Computed values

O-deficient site (V_O) with added H close to the a-HfO2/a-SiO2 interface, 1.5 Å into the amorphous SiO2 from interface 1; hybrid DFT (HSE06) (remark: one site in one model; a metastable level; the defect moves or rebonds away from this site; includes a wider rearrangement of the stack; this method missed its lab check); (0/-1) charge transition level above the a-HfO2 VBM 3.36 eV